{"compound": "NiAg2CuAl4", "space_group": "P3m1", "method": "TPSS", "remark": "doubtful: it includes the strain energy of another functional's geometry", "enthalpy of formation [eV per atom]": -0.17}
{"compound": "Sc3TiN4", "space_group": "P2/c", "method": "DFT-PBEsol", "enthalpy of formation [eV per atom]": -2.07}